dissociation of adsorbed AlH(N(CH3)3) into adsorbed AlH and adsorbed N(CH3)3 on Ru(0001) / optB88-vdW//rev-vdW-DF2 (remark: this method puts whole depositions too far uphill) / reaction energy (each species adsorbed separately) 0.45 eV
(C2H5)C5H5(a) → (C2H5)C5H4(a) + H(a) on molybdenum (110), EtCpH: 1-ethylcyclopentadiene / RPBE//rev-vdW-DF2 (remark: not checked against measurements) / reaction energy (each species adsorbed separately) -0.82 eV